r²SCAN run on alpha-Al2O3 [R-3c], C on O's site next to F on O's site, charge -3, C1 symmetry finished: mean bond length d_C–Al from the defect C to its 3 nearest Al atoms (80-atom host supercell, 1×1×1 k-mesh) = 1.908 Å, smallest bond length r(F–Al) at the defect centre (80-site cell, one-point Brillouin-zone sampling) = 1.781 Å, total spin moment m_spin = 0 μB
r2SCAN+rVV10 run on Hf0.25Zr0.75O2 (polar orthorhombic Pca2₁) doped with Mg on 3.12% of the cation sublattice and charge-balanced by vacancies on 1.56% of O sites, stress-free, one quasi-random Zr24Hf7MgO63 cell, single domain, axis 1 the long one and 3 along the polarization as counted from fluorite (remark: not checked against measurements) finished: 33 component of the piezoelectric strain tensor d = -2.1 pm/V, 31 component of the piezoelectric strain tensor d = -2.3 pm/V, 32 component of the piezoelectric strain tensor d = -3.0 pm/V, 15 component of the piezoelectric strain tensor d = -2.8 pm/V, 24 component of the piezoelectric strain tensor d = 8.3 pm/V, d33,f piezo coefficient of a clamped thin film (c-axis direction) = -3.74 pm/V
r2SCAN+rVV10 run on bare Ir(111), reaction RuO4 → RuO3* + O* (dissociative adsorption), 1.02 nm² cell (remark: not checked against measurements) finished: reactant adsorption energy (negative if bound) = -3.40 eV, energy of the product relative to the separated reactants = -3.47 eV, energy of reaction from isolated reactants to product, at the best site identified = -4.02 eV
collision-limit rate theory on PBE0-D3(BJ)//ωB97X-D3(BJ) run on bimolecular gas-phase exchange WBr5 + Al(CH3)2Cl → WBr4Cl + Al(CH3)2Br (remark: not checked against measurements; no saddle was found, and the real rate may be far lower; strong spin-orbit coupling is left out) finished: common logarithm of an upper bound on the second-order rate coefficient in cm³ molecule⁻¹ s⁻¹ at 100 °C in the infinite-pressure limit = -10.0, common logarithm of an upper bound on the second-order rate coefficient in cm³ molecule⁻¹ s⁻¹ at 200 °C in the infinite-pressure limit = -9.9, common logarithm of an upper bound on the second-order rate coefficient in cm³ molecule⁻¹ s⁻¹ at 300 °C in the infinite-pressure limit = -9.9, common logarithm of an upper bound on the second-order rate coefficient in cm³ molecule⁻¹ s⁻¹ at 400 °C in the infinite-pressure limit = -9.8
optB86b-vdW on r2SCAN geometries run on W [Pm-3n, No. 223], interstitial rhodium diffusion (remark: not checked against measurements) finished: formation energy of the highest transition state for Rh migration, referenced to bulk Rh = 6.85 eV
ωB97M-V/SMD//B3LYP-D4 with no outer waters run on neutral complex [Sn(C2H3O2)2(H2O)2] in water, distorted seesaw, singlet, ligand bound by 2 carboxyl O; ligand, in any protonation state: acetate finished: intrinsic atomic orbital partial charge on tin = 1.12 e, mean intrinsic atomic orbital charge per acetate ligand = -0.64 e, mean IAO charge of the aqua ligands = 0.08 e, IAO partial charge of the most positively charged hydrogen atom = 0.424 e
r²SCAN run on amorphous InGaZnO_x (In/Ga/Zn molar ratio 10/1/1), metal with a share of the trapped electrons at interstitial H (charge -1; with two electrons trapped on metals) (remark: such values missed their lab check, which had only other elements; a learned potential made the glass; most sites may ionize in a larger cell; some sites aren't minima in HSE06; most sites include a lasting rearrangement of the glass; most sites are probably less stable than at charge +1) finished: mean magnitude of the ¹¹⁵In quadrupolar coupling constant C_Q over 43 sites where that atom is In = 236 MHz, unsigned quadrupolar coupling C_Q of the ¹¹⁵In nucleus, lowest value among 43 sites where the species is In = 87 MHz, maximum magnitude of the ¹¹⁵In quadrupolar coupling constant C_Q over 43 In sites = 517 MHz, ¹¹⁵In C_Q magnitude std. dev. (1σ, 43 In sites) = 93 MHz, mean magnitude of the ¹¹⁵In quadrupolar coupling constant C_Q over the 9 sites coordinated by 3 O = 265 MHz, mean magnitude of the ¹¹⁵In quadrupolar coupling constant C_Q over the 27 sites coordinated by 4 O = 238 MHz
HSE06 run on substitutional As on an In site near the HfO2/InAs(001) interface with In-terminated InAs, 3.5 Å into the InAs from interface 2, the lower cation-terminated (001) face of InAs against HfO2, at a site bonded to 4 As (remark: one site in one model; one charge is only metastable; this method missed its lab check; includes rebonding) finished: defect transition level above the valence band of InAs for charge +1 → 0, without lattice relaxation after the transition = 0.70 eV, lattice relaxation energy following the vertical +1 → 0 transition = 0.25 eV, defect transition level above the valence band of InAs for charge 0 → +1, without lattice relaxation after the transition = 0.08 eV, lattice relaxation energy following the vertical 0 → +1 transition = 0.38 eV, ΔQ (+1/0) = 15.2 amu^½ Å
scalar-relativistic Hartree-Fock run on single gas-phase pair of neutral Hf and Hg atoms, lowest electronic state found, relative to the separate atoms (remark: not checked against measurements; lacks spin-orbit coupling, which matters here) finished: interaction energy ΔE_int at 1.1 Å = 200.2 eV, interaction energy ΔE_int at 1.2 Å = 129.6 eV, interaction energy ΔE_int at 1.3 Å = 85.53 eV, interaction energy ΔE_int at 1.4 Å = 57.43 eV, interaction energy ΔE_int at 1.5 Å = 39.19 eV, interaction energy ΔE_int at 1.6 Å = 27.13 eV
r2SCAN on r2SCAN+rVV10 geometries run on bare Cu(111) slab, C atom (bonded to 3 H and C; one of 3 alike) of intact adsorbed tBuOH, coverage 1.14 per nm² (remark: the hole is probably overscreened in this small cell) finished: Bader charge on C in the core-hole state, including the charge of the hole = -1.10 e, number of electrons gained by the adsorbate on core-hole formation from Bader analysis, which overestimates the charge transfer = 0.32
rev-vdW-DF2 run on N adsorbed on Ni/Si-terminated NiSi(010), axes b < a < c, 1.7 N atoms/nm², most stable site finished: height h of N above the top atoms of the bare surface = 0.49 Å, N–Si NN distance = 1.75 Å, N–Ni NN distance = 2.02 Å, N Bader charge = -1.82 e
r²SCAN run on amorphous In-Ga-Zn oxide (In:Ga:Zn = 1:4:1), O atom (bonded to 1 In and 2 Ga; 3.73 Å from the defect) at interstitial H (charge +1; as a hydroxyl; nearest metals Ga at 2.4 Å, Ga at 2.6 Å, In at 2.6 Å, Zn at 2.8 Å and In at 3.3 Å) (remark: not checked against measurements; a learned potential made the glass; includes a lasting rearrangement of the glass; without the cell's charged background, about 0.2 eV higher per unit of positive charge; with the core hole its sign may differ) finished: initial-state oxygen 1s core-electron binding energy minus its mean value in the film without defects = 0.63 eV, initial-state oxygen 1s core-electron binding energy minus that of the same atom without the defect = 0.47 eV
transition-state theory with Eckart tunneling on ωB97M-V//ωB97X-D3(BJ) run on gas-phase silylation MnCp2 + SiH4 → Mn(SiH3)Cp + CpH (remark: not checked against measurements; a ground state's spin is unsure) finished: log₁₀ of the rate coefficient in cm³ molecule⁻¹ s⁻¹ at 100 °C in the high-pressure limit = -32.7, log₁₀ of the rate coefficient in cm³ molecule⁻¹ s⁻¹ at 200 °C in the high-pressure limit = -28.5, log₁₀ of the rate coefficient in cm³ molecule⁻¹ s⁻¹ at 300 °C in the high-pressure limit = -25.6, log₁₀ of the rate coefficient in cm³ molecule⁻¹ s⁻¹ at 400 °C in the high-pressure limit = -23.6
PBEsol on r2SCAN geometries run on W2C [P-31m], Au migration by the vacancy mechanism, on W's site, paired with a vacancy of W, rich limits set by the pure elements or spontaneous vacancies, ignoring other compounds (remark: the same calculation in r2SCAN missed its lab check; diffusion in real samples may be far faster) finished: activation energy of diffusion with equilibrium vacancies, W-rich = 4.55 eV, activation energy of diffusion with equilibrium vacancies, C-rich = 4.44 eV
PBEsol on r2SCAN geometries run on Ti_i in amorphous LaAlO3, charge +4, mean over cells (remark: not checked against measurements; a learned potential made the glass; a lower path may be missing) finished: barrier to diffuse 10 Å from its lowest-energy site = 3.75 eV
rev-vdW-DF2 run on H transfer from adsorbed HCOOH to the surface, leaving adsorbed HCOO, on Rh(111) already bearing 1.9 MeCp ligands per square nanometer, 1.57 nm² cell (remark: this method missed its lab check on clean surfaces' barriers; the clean surface's cell may differ in width) finished: transition-state destabilisation relative to the clean surface, both energies referenced to the gas (positive = less stable) = -0.12 eV
HISS run on oxygen interstitial near the heterointerface of an amorphous Al2O3 film on amorphous In3GaZn2O8, 2.5 Å into the amorphous In3GaZn2O8 from interface 2, bonded to 1 Ga + 2 In + 1 Zn at charge +1, bonded to 3 In + 1 Zn at charge -2, Fermi level at the VBM of amorphous In3GaZn2O8, against O2 molecules (remark: one site in one model; the defect moves or rebonds away from this site; not checked against measurements) finished: formation energy, charge state +1 = -0.35 eV
HSE06 on r2SCAN geometries run on Ge-substituted BAs (F-43m, As-site dopant fraction 3.12%, dopant concentration 1.1×10²¹ cm⁻³), periodic array of neutral dopants, at the undoped r2SCAN lattice, no spin-orbit coupling (remark: not checked against measurements) finished: distance of EF below the VB edge = 0.378 eV, CBM position above EF = 2.102 eV
RPBE//rev-vdW-DF2 run on PtCl2(CO)2 adsorbed on Si-terminated PtSi(011) (axes b < a < c) precovered with 3.8 N(CH3)2 per nm², 1.58 nm² cell (remark: the same calculation in rev-vdW-DF2 missed its lab check on clean surfaces; an adsorbed state may be short-lived; it may split as it lands; a pose with a barely broken bond is lower; it binds differently on the clean surface) finished: change in adsorption energy relative to the clean surface (positive = weaker binding) = 1.29 eV
HSE06 run on 3R-MoS2, gold incorporated on the molybdenum sublattice (AuMo), with the pure elements as reservoirs (remark: a hybrid suits this metal reservoir poorly; not checked against measurements) finished: formation energy ΔEf with the Fermi level at the center of the bandgap = 7.27 eV, most stable charge state with the Fermi level at midgap = -1 e, formation energy in the +1 charge state with the Fermi level at the valence band maximum = 7.44 eV, formation energy in the 0 charge state with the Fermi level at the valence band maximum = 7.45 eV, formation energy in the -1 charge state with the Fermi level at the valence band maximum = 7.92 eV, formation energy in the -2 charge state with the Fermi level at the valence band maximum = 9.02 eV
r²SCAN run on Ti2AlN [P63/mmc], O trapped at a vacancy of Al, O next to 3 Ti finished: d_min(O-Ti) = 1.95 Å, distance from O to the nearest ideal Al lattice site (vacant) = 1.20 Å
rev-vdW-DF2 run on Ge(111), with one H on each top Ge atom, ordered monolayer of the alkyne C20H38 (Ge-H* + R-C≡CH → Ge-CH=CHR*, R = octadecyl), 4.81 molecules per nm², 2 per cell (remark: this kind of calculation missed its lab check) finished: monolayer thickness (top atom of the uncoated surface to top atom of the molecules, excluding H) = 21.9 Å
LAK on r2SCAN geometries run on Zn2SnO4 (P4122) with F on 6.25% of the O sites (3.1×10²¹ cm⁻³), periodic array of neutral dopants, site beside 3 Zn and 1 Sn, at the undoped r2SCAN lattice, site symmetry 1, no spin-orbit coupling (remark: the same calculation in HSE06 missed its lab check; another form is close in energy, and other methods may prefer it) finished: optical effective mass of the conduction electrons = 0.598 m_0, ħω_p = 2.67 eV
r2SCAN+rVV10 run on polar orthorhombic HfO2 (No. 29) with 3.12% of the anions replaced by N and 1.56% of the O sites vacant to balance charge, (111) film at -2% biaxial strain, Hf32O61N2 cell, uniform polarization reversal with the polar and spacer layers swapping roles (remark: this method missed its lab check; real films switch at far lower fields) finished: homogeneous-switching coercive field from the path's steepest slope, forward = 12.6 MV/cm, Ec (intrinsic, max. path slope, backward) = 10.0 MV/cm